DFT results

We ran DFT (PBEsol) on AlGaS3 (Cc, no. 9) (under biaxial strain of -1.5% in the (001) plane) and found that its me* is 0.29 mₑ. We ran DFT (PBE) on SnCdO3 (R32, no. 155) and found that its me* is 0.16 mₑ. When Al2MgS2Se2 (I4_1md, no. 109) is calculated with DFT-LDA, the me* is 0.37 mₑ. We ran TPSS on AlHf2NbO8 (I-4) and found that its me* is 1.47 mₑ. We ran DFT (PBE) on ZnMg2O3 (P-3m1, no. 164) (+3% strain along [0001], no Poisson relaxation) and found that its me* is 0.29 mₑ. We ran r2SCAN+rVV10 on B4N3P (Amm2, no. 38) (remark: doubtful) and found that its me* is 0.72 mₑ. When ordered Zr0.75Ti0.25Se2 (Pmm2, no. 25) is calculated with r2SCAN meta-GGA (remark: doubtful), the me* is 3.16 mₑ. We ran mBJ on YScAlN3 (Imm2) (remark: doubtful) and found that its me* is 0.41 mₑ. When ordered Zr0.8Hf0.2O2 (Immm, no. 71) is calculated with r2SCAN+D3(BJ)-ATM, the me* is 0.89 mₑ. We ran DFT (PBE) on ZnMgSSe (Pmm2, no. 25) (-1% [001] uniaxial strain) and found that its me* is 0.18 mₑ. When SnHfMg2O6 (Fm-3m, no. 225) (under 4.5 GPa) is calculated with r2SCAN meta-GGA, the me* is 0.31 mₑ. We ran GFN1-xTB (tight binding) on TiSi5N8 (R-3m, no. 166) (remark: doubtful) and found that its me* is 4.19 mₑ.